{"formula": "TiPt4Se8Te2", "sg": "P3m1, trigonal", "case": "neutral vacant tellurium site (site 1 of 2), 45-atom simulation cell, with respect to the elemental phases", "xc": "rVV10", "formation energy [eV]": 1.36}
{"formula": "Ba3Au2Zn2As4", "sg": "P-3m1, trigonal", "case": "neutral vacant arsenic site (3-fold site), 33-atom simulation cell, with respect to the elemental phases", "xc": "PET-OMat-S (machine-learned potential)", "formation energy [eV]": 2.21}
{"formula": "ZrTi3NbN5", "sg": "R3m, rhombohedral", "case": "neutral antisite niobium on the titanium sublattice (site 1 of 3), 40-atom simulation cell, with respect to the elemental phases", "xc": "PBEsol", "remark": "doubtful: the cells may differ in a second way, such as a distortion that only some of them made, so their differences needn't come from the stated change", "formation energy [eV]": 1.41}
{"formula": "NiAuIn4", "sg": "P4/mmm", "case": "neutral In vacancy, 24-atom cell, from the pure elements", "xc": "GAM", "remark": "doubtful: it includes the strain energy of another functional's geometry", "formation energy [eV]": 0.49}